{"formula": "tetragonal BaIr₂BP", "sg": "I4mm, tetragonal", "xc": "r²SCAN", "per-atom electron population of the occupied Ba(5p) states": 6.0, "centre of gravity of the occupied Ba 5p states with respect to the Fermi energy [eV]": -13.90, "per-atom electron population of the occupied Ir(5d) states": 7.9, "centre of gravity of the occupied Ir 5d states with respect to the Fermi energy [eV]": -3.90, "per-atom electron population of the occupied B(2p) states": 2.6, "centre of gravity of the occupied B 2p states with respect to the Fermi energy [eV]": -4.22}
{"formula": "Ta4CuGe", "sg": "P4/mcc", "xc": "r²SCAN", "per-atom electron population of the occupied Ge(4p) states": 3.0, "centre of gravity of the occupied Ge 4p states with respect to the Fermi energy [eV]": -4.36}